compound & space group & theory & remark & mixing energy relative to HfSiO4 and HfSnO4 in the I41/amd structure [meV/atom] \\
\hline
Hf2SnSiO8 & I-4m2 & AM05 & doubtful: it includes the strain energy of another functional's geometry & 33.19 \\